First-principles data

| Compound | System | Theory | Remark | Vertical defect level above the valence band edge of amorphous ZrO₂, charge state -1 to 0 [eV] | Ionic relaxation energy in charge state 0 after a vertical transition from charge state -1 [eV] | Total mass-weighted displacement, 0/-1 [amu^½ Å] |
|---|---|---|---|---|---|---|
| near-interfacial H_i defect in an a-ZrO₂/a-Al₂O₃ stack | 1.4 Å from interface 2 in a-Al₂O₃, bonded to 1 O for q = +1 and to 1 Zr for q = -1 | DFT-HSE06 | one site in one model; a metastable level; the H stays a proton, with its electrons on the stack's own atoms; this method missed its lab check; includes rebonding | 0.36 | 3.02 | 15.0 |